{"formula": "ReSSe", "sg": "P63mc", "case": "P = 1 GPa", "xc": "rev-vdW-DF2", "volume [Å³ per atom]": 18}
{"formula": "WNbO4", "sg": "P-421m", "xc": "HSEsol", "calculated band gap [eV]": 0.0}
{"formula": "Ge4S2SeTe", "sg": "Pm", "case": "-2% uniaxial strain along [100]", "xc": "rev-vdW-DF2", "volume [Å³ per atom]": 23}
{"formula": "AuCu2I3", "sg": "P3m1", "case": "-2.4% [11-20] uniaxial strain", "xc": "PBEsol", "mean transverse strain [%]": 0.874}